{"formula": "bare W(110) versus amorphous Si3N4 with 4.3 NH2 and 4.3 NH per nm²", "case": "initial uptake of HfCl4 with no inhibitor, precursor at 10 Pa", "xc": "transition-state theory on r2SCAN+rVV10 (no better than guessing on published processes)", "remark": "this method missed its lab check on sticking probabilities; first steps on ideal surfaces, not a film's selectivity; one patch of a glass that a learned potential made; the slab has a lower form; this approach missed its lab check on selectivity; uptake on Si3N4 may be too high; uptake on W(110) may be too high", "log10(R_W(110)/R_Si3N4) for uptake at 150 °C": 0.0, "log10(R_W(110)/R_Si3N4) for uptake at 250 °C": 0.0, "log10(R_W(110)/R_Si3N4) for uptake at 350 °C": 0.0}